Compound, Symmetry, Case, Method, Remark, VBM depth below vacuum [eV]
Bi4GeSnTe8, Cm, "2D sheet, 1 layer", r²SCAN+D3(BJ), doubtful, 5.25
Sc2S3, Fddd, "(010) surface, 10.3 Å film", HISS, -, 6.53
Rb2HfCl6, -, "(10-11) film, about 12 Å thick ({111} on the underlying cubic axes), with Cs for the outermost Rb", PBEsol, -, 6.69
(10-11) 4H-germanium surface, P63/mmc, "7.6 Å film, hydrogen-capped", HSE06, -, 4.98